Computed values

| Crystal | Case | Method | Remark | Quadrupole coupling C_Q of ¹⁷O [MHz] |
|---|---|---|---|---|
| amorphous In-Zn mixed oxide with a molar In-to-Zn ratio of 1:3 | O atom (bonded to 4 Zn; 2.88 Å from the defect) at interstitial H (charge +1; as a hydroxyl; nearest metals Zn at 2.3 Å, Zn at 2.4 Å, In at 2.6 Å, In at 2.8 Å and In at 2.9 Å) | LAK on r2SCAN geometries | such values missed their lab check; a learned potential made the glass | 1.59 |